Simulation summary

compound	system	method	remark	¹¹⁵In hyperfine tensor average (Axx + Ayy + Azz)/3 [MHz]	principal value of A(¹¹⁵In) with the smallest magnitude [MHz]	A_mid(¹¹⁵In) (hyperfine principal value of intermediate magnitude) [MHz]	¹¹⁵In HFCC (largest-magnitude principal component) [MHz]
amorphous InGaZnO4 of low density (4.75 g/cm³)	In atom (neighbours O at 2.09, 2.11, 2.12 and 2.22 Å; nearest metal Ga at 3.08 Å; 1.76 Å from the defect) at an O vacancy (charge +1; the missing O was bonded to 1 In and 2 Ga; nearest metals In at 1.8 Å, Ga at 1.8 Å, Ga at 2.8 Å, Ga at 3.2 Å and Zn at 3.6 Å)	LAK on r²SCAN geometries	not checked against measurements; a learned potential made the glass; the isotropic part lacks core polarization; this form is never the stable one in HSE06	1259	1206	1212	1359
amorphous In-Ga-O with In:Ga = 3:1	In atom (neighbours O at 2.14, 2.19, 2.21, 2.25 and 2.34 Å; nearest metal Ga at 3.04 Å; 2.11 Å from the defect) at an O vacancy (charge +1; the missing O was bonded to 1 In and 2 Ga; nearest metals Ga at 1.7 Å, In at 2.1 Å, Ga at 2.4 Å, Ga at 2.7 Å and Ga at 3.5 Å)	LAK on r²SCAN geometries	not checked against measurements; a learned potential made the glass; the isotropic part lacks core polarization; this form is never the stable one in HSE06	1133	1083	1085	1230
amorphous mixed oxide of indium, gallium and zinc in the atomic proportions 3:1:2	In atom (neighbours O at 2.05, 2.10, 2.11, 2.19 and 2.21 Å; nearest metal Zn at 2.98 Å; 5.01 Å from the defect) at an O vacancy holding one H (charge 0; as H on metal; the missing O was bonded to 3 In and 1 Ga; nearest metals In at 2.0 Å, Ga at 2.1 Å, In at 2.2 Å, In at 2.3 Å and Zn at 3.2 Å)	LAK on r²SCAN geometries	not checked against measurements; a learned potential made the glass; it may ionize in a larger cell; the isotropic part lacks core polarization; this form is never the stable one in HSE06	56.6	54.5	54.9	60.4
amorphous mixed oxide of indium, gallium and zinc in the atomic proportions 3:1:1	In atom (neighbours O at 2.10, 2.11, 2.21, 2.23 and 2.36 Å; nearest metal Ga at 3.10 Å; 1.71 Å from the defect) at an O vacancy (charge +1; the missing O was bonded to 2 In and 1 Ga; nearest metals In at 1.7 Å, Ga at 2.0 Å, In at 2.3 Å, In at 3.0 Å and In at 3.4 Å)	LAK on r²SCAN geometries	not checked against measurements; a learned potential made the glass; it may ionize in a larger cell; the isotropic part lacks core polarization; this form is never the stable one in HSE06	1511	1461	1464	1608